Simulation summary

P impurity at the Σ7 (21-30)[0001] symmetric tilt grain boundary in hexagonal close-packed Ru, substituting on the most compressed Ru site, one solute atom per 0.61 nm² by r²SCAN (remark: this method missed its lab check) → segregation energy from a substitutional site in bulk Ru (negative if bound) -2.09 eV